[PBE0-D3(BJ)//ωB97X-D3(BJ)] gas-phase dissociative electron attachment e⁻ + BMe2(iPr) → BMe(iPr) + CH3⁻ (remark: not checked against measurements): Eth (thermochemical, 0 K) = 4.36 eV
[r2SCAN+rVV10] free-standing wurtzite (P6_3mc) AlN(0001) slab with 6 cation layers, 2×2 supercell, 2 NH2⁻ adsorbed on the positive surface and as many H⁺ on the negative surface per 33 Å² cell (remark: not checked against measurements): effective CN in cation plane 1, counted from the surface toward which the polarization points = 3.7, effective CN in cation plane 2, counted from the surface toward which the polarization points = 3.8, effective CN in cation plane 3, counted from the surface toward which the polarization points = 3.8, effective CN in cation plane 4, counted from the surface toward which the polarization points = 3.9, effective CN in cation plane 5, counted from the surface toward which the polarization points = 3.9, effective CN in cation plane 6, counted from the surface toward which the polarization points = 3.8